DFT results

Q: What does r2SCAN give for TiTa2W3 in P4/mmm (remark: without LO-TO splitting)?
A: The highest zone-center phonon is 272 cm⁻¹.

Q: What does HISS give for PdLaGe₂Si in I4mm, No. 107 (remark: without LO-TO splitting)?
A: The highest zone-center phonon is 334 cm⁻¹.